Task: estimate the LAK on r2SCAN geometries result for an O atom (bonded to 3 In and 1 Ga; 3.02 Å from the defect) at an O vacancy holding two H (charge 0; as two H on metals; the missing O was bonded to 4 In; nearest metals In at 2.1 Å, In at 2.2 Å, In at 2.6 Å, In at 2.6 Å and In at 3.5 Å) in amorphous In-Ga mixed oxide with a molar In-to-Ga ratio of 2:1 (remark: such values missed their lab check; a learned potential made the glass).
Answer: C_Q (e²qQ/h) of ¹⁷O -3.65 MHz

Task: estimate the DFT-HSE06 result for the N_O-Si_Hf associate in monoclinic hafnium oxide (space group P2₁/c, monoclinic) (in its lowest form at each charge) (remark: the supercell may bias an open shell's anisotropy; its two charges lie on unlike sites or axes; not checked against measurements).
Answer: thermodynamic transition level ε(+2/-1) relative to the valence band maximum at a hydrostatic volumetric strain of +1.5% 2.190 eV, (+2/-1) charge transition level above the VBM at -2% biaxial strain in the (001) plane 2.197 eV and CTL (+2/-1) referenced to the valence band edge at -1% strain, uniaxial loading along [100] 2.205 eV

Q: What does r2SCAN with a full core hole give for an O atom (neighbours Ga at 1.82 Å (which has 4 O), Zn at 2.01 Å (4 O), Zn at 2.01 Å (4 O), Zn at 2.09 Å (4 O)) in a-InGaZnO₄ (low density, 5.24 g/cc) (defect-free, quenched sample 4, 1 eV broadening, energy scale calibrated to ZnO's measured peak) (remark: such values missed their lab check; a learned potential made the glass)?
A: The X-ray absorption onset E_onset at the O K edge (0.25 Mb criterion) is 532.46 eV, the O K-edge XAS centroid (528–548 eV) is 538.53 eV and the energy position E_max of the only O K-edge XAS maximum is 535.7 eV.

Task: estimate the r2SCAN with HSE06 band edges result for a Se_C center in cubic diamond (carbon) (in the growth that favours it most, with chemical potentials relative to the elements of 0 eV for Se and 0.12 eV for C) (remark: not converged with the cell's size; the defect may not keep this charge in a larger cell; not checked against measurements).
Answer: E_f(q = -2, E_F = E_VBM) 25.89 eV

Task: estimate the rev-vdW-DF2//r2SCAN+rVV10 result for hydroxylated wurtzite ZnO(0001) (5.6 bridging OH/nm²) with 5.5 OH/nm² exchanged for Cl (1.08 nm² cell) (remark: the polar slab has an unscreened field).
Answer: vacuum-level shift ΔE_vac from the unmodified surface, with the slab-interior potential as reference 2.93 eV

Task: estimate the ωB97X-D3(BJ) result for the gas-phase abstraction Ru(C2H5)Cp(CO)2 + H → Ru(CH3CH)Cp(CO)2 + H2.
Answer: length of the reacting C–H bond in the first reactant 1.10 Å, Mayer bond order (MBO) of the reactive C–H bond in the first reactant 0.95, Hirshfeld charge of Ru in the first reactant 0.33 e and q_Hirshfeld(C) at the reaction site in the first reactant -0.20 e

Task: estimate the PBEsol ΔSCF on r2SCAN+rVV10 geometries result for an O atom (bonded to 3 W of the surface) of reacted MoOCl4 (split into Cl2Mo (on W), O (on W) and 2 × Cl (on W)) on W(110) (clean surface) (coverage 0.88 per nm²) (remark: not checked against measurements; other products may be lower).
Answer: O 1s binding energy plus the adsorbate-free surface's work function minus the 1s binding energy of O bonded to Mo in gaseous MoOCl₄ -3.40 eV

Task: estimate the r2SCAN-D4//ωB97X-D3(BJ) result for gaseous AsCl2 (name: arsenic dichloride) (remark: not checked against measurements; a ground state's spin is unsure).
Answer: adiabatic EA 1.61 eV and anion VDE 1.74 eV